First-principles data

Q: What does HSE12s give for MgGdSc2Pt2 in No. 12?
A: The mean density of states in a window of roughly ±0.4 eV centred on E_F is 0.599 states/eV per atom, the near-E_F spin polarization is -3.04 % and the largest local magnetic moment (spin contribution) is 7.224 μB.

Task: estimate the PBEsol result for Pt2CuAl3 in No. 123.
Answer: mean density of states in a window of roughly ±0.4 eV centred on E_F 0.289 states/eV per atom and largest normal-mode wavenumber at the simulation cell's Brillouin-zone center 341.5 cm-1

Task: estimate the HISS result for ordered Ba2Zn0.75Cd0.25 in No. 12.
Answer: mean density of states in a window of roughly ±0.4 eV centred on E_F 0.864 states/eV per atom and ΔE_mix vs. I4/mmm Ba2Zn and I4/mmm Ba2Cd 2.465 meV atom⁻¹

Task: estimate the LDA result for Fe2AgAl3 in No. 123.
Answer: mean density of states in a window of roughly ±0.4 eV centred on E_F 0.842 states/eV per atom, near-E_F spin polarization -23.16 % and largest local magnetic moment (spin contribution) 0.321 μB

Task: estimate the rMS-RPBEl result for TaAu in No. 221 (superlattice, 1/1 stacking).
Answer: mean density of states in a window of roughly ±0.4 eV centred on E_F 1.137 states/eV per atom

Q: What does r²SCAN give for SrCaAl4Pt2Pb2 in No. 38?
A: The mean density of states in a window of roughly ±0.4 eV centred on E_F is 0.320 states/eV per atom, the largest normal-mode wavenumber at the simulation cell's Brillouin-zone center is 349.0 cm-1 and the ΔE_mix vs. I4mm SrAl2PtPb and I4mm CaAl2PtPb is 4.542 meV atom⁻¹.

Task: estimate the HSE06 result for Gd2CoIr5Pt4 in Immm (remark: doubtful: the cell isn't fully relaxed).
Answer: mean density of states in a window of roughly ±0.4 eV centred on E_F 0.442 states/eV per atom, near-E_F spin polarization -8.82 %, largest local magnetic moment (spin contribution) 7.058 μB and ΔE_mix vs. P6/mmm GdIr3Pt2 and P6/mmm GdCo3Pt2 -23.16 meV atom⁻¹

Q: What does LDA give for Ga6N2P3As in No. 156?
A: The mean density of states in a window of roughly ±0.4 eV centred on E_F is 0.066 states/eV per atom.